First-principles data

When octafluorocyclobutane adsorbed on hydroxylated monoclinic HfO2(-111), with 2.3 terminal OH, 2.3 bridging OH and 2.3 H2O per nm² (coverage 0.76 per nm², intact) is calculated with r²SCAN+rVV10, the net Bader charge on the adsorbate is -0.04 e and the vacuum level shift on adsorption is -0.15 eV.
When (3-aminopropyl)triethoxysilane adsorbed on amorphous SiO2 with 4.1 OH per nm² (coverage 0.69 per nm², intact) is calculated with r²SCAN+rVV10 (remark: one small patch, and a learned potential made the glass; the surface is metastable, as it has a lower form), the net Bader charge on the adsorbate is 0.17 e and the vacuum level shift on adsorption is -0.94 eV.
When atomic O adsorbed on TiN(111), with a full layer of NH in the places of the next N (coverage 1.08 per nm²) is calculated with r²SCAN+rVV10 (remark: an idealized termination; a bond of the surface opens), the net Bader charge on the adsorbate is -1.00 e, the work function change on adsorption is 1.43 eV and the magnitude of the adsorbate's Hirshfeld spin moment is 0.00 μB.
When BCl adsorbed on Ir(111) is calculated with rev-vdW-DF2, the net Bader charge on the adsorbate is 0.22 e, the work function change on adsorption (one adsorbate per 1.03 nm²) is 0.06 eV and the highest harmonic wavenumber of the adsorbate is 906 cm-1.
When AlH(acac) on Mo(110) (acac: acetylacetonate) is calculated with rev-vdW-DF2 (remark: some starts fell apart, so it may be short-lived), the net Bader charge on the adsorbate is -0.89 e, the work function change on adsorption (one adsorbate per 1.12 nm²) is -0.68 eV and the highest harmonic wavenumber of the adsorbate is 3075 cm-1.
We ran r²SCAN+rVV10 on PH3 adsorbed on bare MgO(100) (coverage 0.71 per nm², intact) and found that its net Bader charge on the adsorbate is -0.03 e and its vacuum level shift on adsorption is -0.18 eV.
When tBuOH adsorbed on bare Cu(111) (coverage 1.14 per nm², intact) is calculated with r²SCAN+rVV10, the net Bader charge on the adsorbate is 0.00 e and the work function change on adsorption is -1.20 eV.
When CO/hydroxylated bixbyite In2O3(111), bridging OH density 3.4 nm⁻² (coverage 0.56 per nm², intact) is calculated with r²SCAN+rVV10 (remark: at best metastable, as a reacted form is lower in r2SCAN+rVV10; a bond of the surface opens), the net Bader charge on the adsorbate is 0.09 e and the vacuum level shift on adsorption is 0.13 eV.
We ran r²SCAN+rVV10 on TiCl4 adsorbate on a clean TiC(100) substrate (coverage 0.82 per nm², intact) and found that its net Bader charge on the adsorbate is -0.67 e and its work function change on adsorption is 0.68 eV.
When Pt(CH3)2(CO) adsorbed on Si-terminated PtSi(011) (axes b < a < c) is calculated with rev-vdW-DF2 (remark: some starts fell apart, so it may be short-lived), the net Bader charge on the adsorbate is -0.32 e, the work function change on adsorption (one adsorbate per 1.58 nm²) is -0.26 eV and the highest harmonic wavenumber of the adsorbate is 3073 cm-1.
When HCO adsorbed on Ru(0001) precovered with 9.8 CO per nm² (1.02 nm² cell) is calculated with rev-vdW-DF2, the net Bader charge on the adsorbate is -0.41 e, the work function change on adsorption is -0.05 eV and the highest harmonic wavenumber of the adsorbate is 2885 cm-1.
We ran r²SCAN+rVV10 on SiBr4 on an otherwise clean Rh(111) surface (coverage 1.01 per nm², intact) (remark: at best metastable, as a reacted form is lower in r2SCAN+rVV10) and found that its net Bader charge on the adsorbate is 0.05 e and its work function change on adsorption is -1.09 eV.